DFT results

hexagonal rhenium diboride by r²SCAN+D4 => E_form -0.47 eV per atom
Ca2MgSi2O7 (space group P-421m) by rVV10 => E_form -3.13 eV per atom [measured: formation enthalpy = -3877.2 kJ/mol (akermanite, 298 K)]
YCo3B2 (space group #191) by BLYP => E_form -0.44 eV per atom
MnP-type nickel monosilicide (space group #62) by r²SCAN0 => E_form -0.45 eV per atom [measured: formation enthalpy = -20.6 kcal/mol (298 K)]
defect chalcopyrite ZnGa2Se4 (space group I-4) by PBE0 => E_form -0.79 eV per atom
L12 LuPt3 (space group Pm-3m) by r²SCAN, corrected for spin-orbit coupling => E_form -1.08 eV per atom
AlB2-type terbium diboride by rVV10 => E_form -0.48 eV per atom
jeppeite (potassium hexatitanate) by revPBE+D3 => E_form -2.85 eV per atom